First-principles data

monoclinic ScVAs₂Cl₂ in Pm was studied in r2SCAN+rVV10, where its mean electron mass equals 5.35 electron masses.

Within PBE+D3(BJ), monoclinic ordered Zr₀.₅Ti₀.₅Cl₄ in P2 (remark: doubtful) is found to have a mean electron mass of 5.61 electron masses.

hexagonal ordered W₀.₅Mo₀.₅Se₂ in P-6m2 (biaxial ε∥ = +1.5%, (0001) plane) was studied in LDA, where its mean electron mass equals 0.52 electron masses.

tetragonal CaPbZr₂O₆ in P4/mmm was studied in PBE, where its mean electron mass equals 0.63 electron masses.

Within RPBE, trigonal ordered CuIn₀.₅Ga₀.₅O₂ in P-3m1 is found to have a mean electron mass of 0.45 electron masses.

Within PBE, orthorhombic LaYAl₂O₆ in Imm2 is found to have a mean electron mass of 0.85 electron masses.

Within PBEsol, monoclinic ordered Ga₀.₅Al₀.₅As₀.₅P₀.₅ in Pm (-4.5% [010] uniaxial strain, lateral dimensions fixed) is found to have a mean electron mass of 0.30 electron masses.

Within PBE, orthorhombic Ta₂O₅ in Pbam (biaxial ε∥ = +2.4%, (010) plane) (remark: doubtful) is found to have a mean electron mass of 0.99 electron masses.

monoclinic TiSi₂O₆ in C2 (biaxial ε∥ = +2%, (100) plane) was studied in PBE (remark: doubtful), where its mean electron mass equals 4.70 electron masses.

Within PBE, α-LiAlO₂ in R-3m (+1.5% equibiaxial strain in (0001), other strain components zero) is found to have a mean electron mass of 0.50 electron masses.

defect chalcopyrite HgGa₂Se₄ in I-4 (-3% equibiaxial strain in (110), other strain components zero) was studied in WC, where its mean electron mass equals 0.11 electron masses.

Within revPBE, 8H-SiC is found to have a mean electron mass of 0.38 electron masses. Measurements on SiC (α, P63mc) find an electron mass of 0.6 m_e (averaged effective mass).

trigonal LiCaAlF₆ in P-31c (biaxial ε∥ = -1.5%, (0001) plane) was studied in LDA, where its mean electron mass equals 0.57 electron masses.

Within PBEsol+SOC, cubic CdF₂ (ε_[110] = -1.5%, uniaxial) is found to have a mean electron mass of 0.37 electron masses. Measurements on unstrained CdF2 (Fm-3m) find an electron mass of 0.4 m_e.

monoclinic ordered Ge₀.₅Si₀.₅O₂ in P2₁ (pressurized to 8 GPa) was studied in GLLB-SC, where its mean electron mass equals 0.55 electron masses.

Within revTPSS, GeBiSbS4 in R3m (remark: doubtful: the gap is so narrow that the bands may be inverted) is found to have a mean electron mass of 1.10 electron masses.

Within PBE, fluorite HfO₂ is found to have a mean electron mass of 0.85 electron masses.

CsCl-type CsI in Pm-3m was studied in PBE, where its mean electron mass equals 0.29 electron masses. In the lab, it shows an electron mass of 0.96 m_e (CsCl type, polaron mass).

monoclinic SnZnO₂ in Cm was studied in LDA, where its mean electron mass equals 0.65 electron masses.

Within vdW-DF2, monoclinic ordered Si₀.₅Ge₂.₅N₄ in Pm (biaxial ε∥ = +0.5%, (001) plane) is found to have a mean electron mass of 0.30 electron masses.

Within mBJ, monoclinic ScAlGa₂O₆ in Cm is found to have a mean electron mass of 0.48 electron masses.

Within LDA, hexagonal ordered W₀.₅Mo₀.₅Te₂ in P-6m2 is found to have a mean electron mass of 0.46 electron masses.

rhombohedral ordered KTa₀.₅Nb₀.₅O₃ in R3m was studied in PBEsol, where its mean electron mass equals 0.47 electron masses.

orthorhombic ordered Ba₀.₅Sr₀.₅ZrO₃ in Pmm2 (ε_[001] = +3%, uniaxial) was studied in LDA, where its mean electron mass equals 0.58 electron masses.

Ba2LaSbO6 in C2/m was studied in PBE, where its mean electron mass equals 0.60 electron masses.

Within LDA, hexagonal BN (ε_[1-100] = +1.5%, uniaxial) is found to have a mean electron mass of 0.53 electron masses.

rocksalt LiCl (biaxial ε∥ = +2%, (001) plane) was studied in PBE, where its mean electron mass equals 0.46 electron masses.

monoclinic ordered W₀.₅Mo₀.₅O₂ in Cm (pressurized to 3 GPa) was studied in PBE+D3(BJ) (remark: doubtful), where its mean electron mass equals 0.65 electron masses.

Within GLLB-SC, trigonal ordered Mg₀.₂₅Zn₀.₇₅O in P3m1 is found to have a mean electron mass of 0.30 electron masses.

Within PBEsol, triclinic LiBiV₄O₁₂ in P-1 (pressurized to 2.5 GPa) (remark: doubtful) is found to have a mean electron mass of 1.95 electron masses.

Within r2SCAN, tetragonal ordered Hf₀.₅Ti₀.₅O₂ in P-4m2 (pressurized to 12 GPa) (remark: doubtful) is found to have a mean electron mass of 1.11 electron masses.

CdMgSSe in P3m1 (+1.5% biaxial strain in the (11-20) plane) was studied in rSCAN, where its mean electron mass equals 0.19 electron masses.